When Ti2Te3 [R-3] (+1.5% (10-10) biaxial strain) is calculated with PET-OMat-S (machine-learned potential), the E(ε) − E(0) is 3.175 meV/atom and the mean in-plane stress (negative in compression) is 1.341 GPa. When CoWAs2 [P63/mmc] (in the unit cell of CoWP2) is calculated with SOGGA11, the D(E) averaged from about 0.2 eV below to about 0.2 eV above EF is 0.475 states/eV per atom.